First-principles data

SrSnS2 (P4/mmm) was studied in PET-OMAD-S (machine-learned potential), where its elastic constant C44 equals 15.59 GPa, its Poisson's ratio (Hill average) equals 0.273, its longitudinal speed of sound in a polycrystal equals 4.454 km/s, its transverse speed of sound in a polycrystal equals 2.487 km/s and its elastic Debye temperature equals 281.2 K.

Within MACE-MPA-0 (machine-learned potential), Zn4Al3GaAs4O4 (P1) (remark: without LO-TO splitting) is found to have a highest zone-center phonon of 595 cm⁻¹.

Within HSE06, B8 MgTe is found to have a calculated band gap of 1.5 eV. When MgTe (phase not stated) is measured, the band gap is 3.49 eV.

NbO2 (R3m) was studied in HSE06+D3(BJ), where its calculated band gap equals 0.0 eV. When NbO2 (I41/a) is measured, the band gap is 0.88 eV.

KMg4Sb3 (R-3m) was studied in r2SCAN, where its lowest optical phonon at the zone centre (negative if imaginary) equals 51.28 cm⁻¹, its mean lattice thermal conductivity at 300 K equals 2.518 W/(m K), its lattice thermal conductivity across the c axis at 300 K equals 3.188 W/(m K), its lattice thermal conductivity along the c axis at 300 K equals 1.179 W/(m K) and its mean lattice thermal conductivity at 300 K with a single isotope of each element equals 2.537 W/(m K).

YNiLiSi2 (I-4m2) was studied in MACE-MPA-0 (machine-learned potential) (remark: without LO-TO splitting), where its highest zone-center phonon equals 502 cm⁻¹.

YGeS (P4/nmm) was studied in PBEsol, where its resistivity times mean free path, ρλ (in the basal plane) equals 10.79 10⁻¹⁶ Ω m², its resistivity times mean free path, ρλ (along c) equals 123.9 10⁻¹⁶ Ω m², its Poisson's ratio (Hill average) equals 0.244, its longitudinal speed of sound in a polycrystal equals 5.486 km/s, its transverse speed of sound in a polycrystal equals 3.191 km/s and its elastic Debye temperature equals 387.1 K.

TiVS2Te2 (P-6m2) (on the lattice of TiMoS2Te2) was studied in PBEsol+DMFT, where its largest lasting moment of a d shell in the paramagnet equals 0.747 μB, its largest instantaneous moment of a d shell equals 2.003 μB and its mass enhancement of the quasiparticles equals 1.567.

Within MACE-MPA-0 (machine-learned potential), NaRb4NBr2 (R-3m) (remark: doubtful: it relaxed to a cell whose proportions differ from the given one's by over 8%) is found to have a formation energy of -0.6 eV per atom.

Within r2SCAN, H-LaBO3 (P21/m) (remark: without LO-TO splitting) is found to have a highest zone-center phonon of 1258 cm⁻¹.

CaF2-type FeSi2 (+1% biaxial strain in the (111) plane) was studied in GW (G₀W₀@PBE), where its calculated band gap equals 0.0 eV. Experiment gives unstrained FeSi2 (β, Cmce) a band gap of 0.85 eV (direct).

Within HSE06, Ag4TiTe3S (Cm) is found to have a mean distance from Te to its 5 nearest neighbours of 2.782 Å and a mean distance from S to its 5 nearest neighbours of 2.523 Å.